compound & theory & remark & result \\
\hline
Pnma MoO3(100) on I4/mmm Ba4Sb2O(001) & r2SCAN+rVV10 & - & separation work 1.43 J/m²; closest atomic contact across the interface 2.82 Å; interface dipole Δ 3.14 eV \\
hexagonal WSe2(0001) covered by orthorhombic GeSe(100) & r2SCAN+rVV10 & - & separation work 0.413 J/m²; closest atomic contact across the interface 3.44 Å; interface dipole Δ 0.0478 eV \\
orthorhombic PtO2(110) covered by rhombohedral Bi3Se4(0001) & r2SCAN+rVV10 & this method failed a lab check: work of separation & separation work 1.35 J/m² \\
cubic GaAs(110) covered by rock-salt NaH(100) & r2SCAN+rVV10 & - & separation work 0.546 J/m²; closest atomic contact across the interface 1.61 Å; interface dipole Δ -2.16 eV \\